Computed values

[HISS] HfZrO4 (Pc), Sc on Hf's site next to a vacancy of O, on the O site with 2 Hf + 1 Zr neighbours at a mean 2.11 Å, net spin 1 μB at charge 0 and 0 μB at charge -1, in a metastable form at charge -1 (remark: the host also self-traps holes; such values missed their lab check): vertical PL energy, valence band hole captured by the defect at q = -1 = 4.16 eV, vertical optical ionization energy, hole to the valence band, initial charge state 0 = 6.07 eV